Computed values

Q: What does r²SCAN+rVV10 give for HgCdSeS (space group R3m)?
A: The net magnetization is 0.00 μ_B/atom.

Task: estimate the SCAN result for Tl<sub>2</sub>Rh<sub>2</sub>O<sub>7</sub> (space group Fd-3m, #227).
Answer: net magnetization 0.18 μ_B/atom

Task: estimate the r2SCAN meta-GGA result for RuIrGa<sub>2</sub> (space group P4/mmm, #123).
Answer: net magnetization 0.00 μ_B/atom

Q: What does r2SCAN meta-GGA give for USc<sub>6</sub>C<sub>6</sub> (space group P1, #1)?
A: The net magnetization is 0.00 μ_B/atom.